First-principles data

VASP (LDA) gives InSb with one Tl atom knocked off its site a displacement threshold of 6.30 eV, a threshold electron energy E_th for atomic displacement of 417 keV, a barrier for return to the original site of 0.640 eV and a pair relaxation volume ΔV_rel of -22.4 Å³.

r2SCAN meta-GGA predicts that Ho3Ni3C2 [Imm2, No. 44] has a mass density of 9.13 g/cm³, a decomposition energy ΔE_d (compound minus competing phases) of 99 meV per atom and an electronic density of states at the Fermi level N(E_F) of 0.46 per eV per atom.

r2SCAN meta-GGA gives YZr4Si3 [Amm2] (no spin) a formation energy of -0.82 eV/atom.

r2SCAN+rVV10 predicts that the (001) surface of CuBeSeI [P-4m2] has a semilocal ionisation potential IP = E_vac − E_V of 5.01 eV and an electron affinity at the semilocal level of 3.18 eV.

Our DFT code (PBEsol) predicts that Si: the Si(001) surface with 1 N and 3 O added, structure ce093e has a relative energy (starting structure = 0) of 0.20 eV.

HSE06+D3 predicts that LiTcO2F4 [P-42_1m, No. 113] has a net magnetic moment μ of 0.00 μB/atom.

r2SCAN meta-GGA predicts that ZrAu2 [I4/mmm, No. 139] has a theoretical electronic band gap of 0.00 eV.

DFT (PBE) gives the (01-12) surface of 1T-LiTiS2 [P-3m1, No. 164] a workfunction of 4.00 eV.

DFT (PBE) predicts that the (001) surface of Lu2Os [I4/mmm] has a workfunction of 3.31 eV.

VASP (PBE) gives the NV⁻ defect with Sn(side) and Sn(back) in 3C-SiC strained by (0, +1, −1)% a D_ZFS of 1730 MHz, a contact hyperfine parameter a for ¹³C on site C1 of 113 MHz and a ¹³C hyperfine dipole–dipole term b at the C1 position of 16.5 MHz.

r2SCAN meta-GGA gives the (010) surface of ZnAl8As9 [Imm2, No. 44] a surface energy of 0.82 J m-2.

HSE06 hybrid DFT gives CdBr2 [R-3m, No. 166] a theoretical E_g (direct) of 4.07 eV.

HSE06 hybrid DFT predicts that Mg2ZnO3 [I4/mmm, No. 139] has a theoretical electronic band gap of 4.31 eV.

r2SCAN meta-GGA predicts that MgO: MgO with 1 C, 1 O and 3 H added, and 1 Mg removed, in charge state +1, structure 702e6a has a relative energy (starting structure = 0) of -0.21 eV.

r2SCAN+rVV10 predicts that the (112) surface of Pt2Si [I4/mmm, No. 139] has a surface energy of 1.83 J m-2.

r2SCAN Berry phase and orbital centroids gives the substitutional carbon complex at sites B(-1,-1), B(-1,-2), N(-1,-2) and N(0,0) in hexagonal boron nitride under an applied strain of (+2%, +2%) a dipole moment change on excitation of 19.2 D.